an O vacancy with added S near the interface of amorphous SiO2 on amorphous InGaZnO4, 6.4 Å into the amorphous InGaZnO4 from interface 1
functional: r2SCAN
remark: one site in one model; shallow levels aren't counted; the passivant doesn't stay bonded at the defect; includes a wider rearrangement of the stack; a more oxidized form may be more stable
energetically favored charge state with the Fermi level at the top of the valence band of amorphous InGaZnO4: 6 e
stable charge state with the Fermi level at the conduction band minimum of a-InGaZnO4: 0.00 e

near-interface C_O plus H in an a-HfO2/a-InGaZnO4 stack, in the amorphous InGaZnO4, 0.9 Å away from interface 1
functional: HISS
remark: one site in one model; shallow levels aren't counted; the passivant doesn't stay bonded at the defect; includes a wider rearrangement of the stack; its depth differs with its charge
energetically favored charge state with the Fermi level at the top of the valence band of amorphous InGaZnO4: 7 e
stable charge state with the Fermi level at the conduction band minimum of a-InGaZnO4: 3 e

Mo on Al's site near the interface of amorphous Al2O3 on amorphous InGaZnO4, 0.6 Å into the amorphous Al2O3 from interface 2, at a site bonded to 4 O
functional: HSE06
remark: one site in one model; shallow levels aren't counted; includes a wider rearrangement of the stack
energetically favored charge state with the Fermi level at the top of the valence band of amorphous InGaZnO4: 3 e
stable charge state with the Fermi level at the conduction band minimum of a-InGaZnO4: 2 e